Simulation summary

Crystal	Space group	Case	Functional	Result	measured
NiIrAs2Se2	Pc	(010) surface	r²SCAN	surface energy per unit area 0.76 J/m²	-
LiCaLaWO₆	#7	-	HSE06	calculated E_gap 4.71 eV	-
AgBiS2	P-3m1	no spin	r²SCAN+rVV10	density 6.58 g cm⁻³; cohesive energy of the solid 3.25 eV atom⁻¹; total DOS at the Fermi energy 0.163 per eV per atom	AgBiS2 (matildite, P-3m1): density = 6.9 g/cm³
SrMg₂I₆	#162	-	r²SCAN	density 4.26 g cm⁻³; signed distance to the hull of all other phases (positive above) 42 meV/atom; cohesive energy of the solid 2.85 eV atom⁻¹	-